| formula | space group | case | theory | result |
|---|---|---|---|---|
| Zr4Li | C2/m, no. 12 | - | r²SCAN | average Li-site bond length (12 nearest neighbors) 3.110 Å |
| V3N | P-6m2, no. 187 | - | HSE06 | average DOS within approximately ±0.2 eV of the Fermi level 0.777 states/eV per atom; mean magnitude of the group velocity on the Fermi surface 3.167 10⁵ m/s |
| Zn2SnSe4 | I-42m, no. 121 | - | r²SCAN | lowest zone-centre optic mode frequency (negative when imaginary) 73.49 cm⁻¹ |
| Hf5Ru4Co | P4/mmm, no. 123 | - | r²SCAN | average DOS within approximately ±0.2 eV of the Fermi level 0.367 states/eV per atom |
| ScAlO3 | P21/m | - | PBEsol | total (electronic + ionic) dielectric constant 10.3 |
| HfZrPtS6 | Cm, no. 8 | - | HSE06 | computed bandgap energy 1.89 eV |
| MgHg2ZnTe4 | I-4 | - | PBEsol | lowest zone-centre optic mode frequency (negative when imaginary) 26.25 cm⁻¹ |
| W4Se5S3 | Cm, no. 8 | under uniaxial strain of -1.5% in the [010] direction | r2SCAN+D3(BJ) | strain-induced change in total energy 3.077 meV/atom; stress along the uniaxial loading direction (positive for tension) -3.352 GPa |
| Ta3MoCo3Al | P-6m2, no. 187 | - | vdW-DF-C09 | average DOS within approximately ±0.2 eV of the Fermi level 0.826 states/eV per atom |
| SrCd2InGe | I4mm | - | PBEsol+D3(BJ) | computed bandgap energy 0.00 eV |
| CaCd2SSe2 | Imm2, no. 44 | - | PBEsol | directionally averaged hole effective mass (harmonic mean) 1.307 m_0; shear modulus (VRH average) 8.69 GPa; E_Hill 24.58 GPa; Hill-averaged Poisson ratio 0.414; aggregate compressional wave velocity V_P 3.686 km/s |
| VSnNbS6 | Cm | - | HSE06+D3(BJ) | largest single-site spin moment (m_max) 1.723 μB |